Formula	Symmetry	System	Functional	Remark	Result
As4Se8Si	F-43m, cubic	(100) surface plane, As2Se4 termination above Si	r²SCAN+rVV10	-	As surface-atom displacement along the outward normal, referenced to the slab center -0.08 Å; Se surface-atom displacement along the outward normal, referenced to the slab center 0.01 Å
GeHf	Fm-3m, cubic	(110) surface plane, GeHf termination above GeHf	DFT (r2SCAN)	-	Hf surface-atom displacement along the outward normal, referenced to the slab center -0.26 Å; Ge surface-atom displacement along the outward normal, referenced to the slab center 0.24 Å
Ba2LaMoO6	C2/m, monoclinic	(001) surface plane, a half layer of La termination above O	r²SCAN+U	The ionisation energy lies outside the usual range, so it may be wrong	La surface-atom displacement along the outward normal, referenced to the slab center -0.14 Å
Fe3VZr2	R-3m, rhombohedral	(10-11) surface plane, a half layer of Fe termination above Zr	DFT (r2SCAN)	-	Fe surface-atom displacement along the outward normal, referenced to the slab center -0.26 Å
perovskite H3LiNi	-	(111) surface plane, a half layer of Ni termination above LiH3	DFT (r2SCAN)	-	Ni surface-atom displacement along the outward normal, referenced to the slab center -0.98 Å
C2SZr3	P63/mmc, hexagonal	(0001) surface plane, a half layer of S termination above Zr	DFT (r2SCAN)	-	S surface-atom displacement along the outward normal, referenced to the slab center -0.12 Å
CoSnTh	P-62m, hexagonal	(10-10) surface plane, a half layer of CoSnTh termination above Sn	DFT (r2SCAN)	-	Co surface-atom displacement along the outward normal, referenced to the slab center -0.52 Å; Th surface-atom displacement along the outward normal, referenced to the slab center -0.23 Å; Sn surface-atom displacement along the outward normal, referenced to the slab center 0.12 Å
O4S3Sc4	Amm2, orthorhombic	(100) surface plane, a half layer of ScO termination above S	DFT (r2SCAN)	-	Sc surface-atom displacement along the outward normal, referenced to the slab center -0.17 Å; O surface-atom displacement along the outward normal, referenced to the slab center -0.01 Å
pseudowollastonite-type strontium metasilicate	-	(110) surface plane, a half layer of Sr termination above O	DFT (r2SCAN)	-	Sr surface-atom displacement along the outward normal, referenced to the slab center -0.19 Å
Ge3NiSr	I4mm, tetragonal	(100) surface plane, Ge3NiSr termination above Ge3NiSr	DFT (r2SCAN)	-	Sr surface-atom displacement along the outward normal, referenced to the slab center 0.05 Å; Ni surface-atom displacement along the outward normal, referenced to the slab center -0.25 Å
zinc orthoborate	P-1, triclinic	(110) surface plane, ZnO termination above ZnO2	DFT (r2SCAN)	-	Zn surface-atom displacement along the outward normal, referenced to the slab center -0.38 Å; O surface-atom displacement along the outward normal, referenced to the slab center -0.02 Å
D019 InNi3	-	(10-10) surface plane, In termination above Ni	DFT (r2SCAN)	-	In surface-atom displacement along the outward normal, referenced to the slab center 0.06 Å
LaNiSb	P63/mmc, hexagonal	(10-10) surface plane, a half layer of La termination above NiSb	DFT (r2SCAN)	-	La surface-atom displacement along the outward normal, referenced to the slab center -0.14 Å
C6TaTi5	C2/m, monoclinic	(10-1) surface plane, C6TaTi5 termination above C6TaTi5	DFT (r2SCAN)	-	C surface-atom displacement along the outward normal, referenced to the slab center 0.02 Å; Ti surface-atom displacement along the outward normal, referenced to the slab center -0.09 Å; Ta surface-atom displacement along the outward normal, referenced to the slab center -0.11 Å
Sc3MgRu2	P4/mmm	(100) surface, ending in half a plane of MgRu2 over 3 Sc	DFT (r2SCAN)	-	Mg surface-atom displacement along the outward normal, referenced to the slab center 0.21 Å; Ru surface-atom displacement along the outward normal, referenced to the slab center -0.33 Å
tetragonal pentatantalum trisilicide	-	(110) surface plane, a half layer of Si termination above 2 Ta	DFT (r2SCAN)	-	Si surface-atom displacement along the outward normal, referenced to the slab center -0.07 Å
tetragonal YOF	P4/nmm	(001) surface, ending in half a plane of F over Y	DFT (r2SCAN)	-	F surface-atom displacement along the outward normal, referenced to the slab center -0.25 Å
Al11Mn4	P-1, triclinic	(100) surface plane, a half layer of Al termination above Al and 2 Al	DFT (r2SCAN)	-	Al surface-atom displacement along the outward normal, referenced to the slab center -0.15 Å
CaSnZn	P63/mmc, hexagonal	(0001) surface plane, a half layer of Ca termination above ZnSn	DFT (r2SCAN)	-	Ca surface-atom displacement along the outward normal, referenced to the slab center -0.45 Å
LaRhSn2	Cmcm, orthorhombic	(100) surface plane, LaRhSn2 termination above LaRhSn2	DFT (r2SCAN)	-	Rh surface-atom displacement along the outward normal, referenced to the slab center -0.16 Å
Nb4MoSb4	I4/m	(110) surface, ending in Sb over Nb	DFT (r2SCAN)	-	Sb surface-atom displacement along the outward normal, referenced to the slab center 0.03 Å
Gd2Ir3Al9	Cmcm	(100) surface, ending in GdIrAl2 over Al	DFT (r2SCAN)	-	Gd surface-atom displacement along the outward normal, referenced to the slab center 0.10 Å; Al surface-atom displacement along the outward normal, referenced to the slab center 0.02 Å; Ir surface-atom displacement along the outward normal, referenced to the slab center -0.16 Å
Ge2HfO6	C2/c, monoclinic	(100) surface plane, O termination above Ge, O and O	DFT (r2SCAN)	-	O surface-atom displacement along the outward normal, referenced to the slab center 0.05 Å
La6O12Sb	R-3, rhombohedral	(10-11) surface plane, O termination above LaO	DFT (r2SCAN)	-	O surface-atom displacement along the outward normal, referenced to the slab center 0.03 Å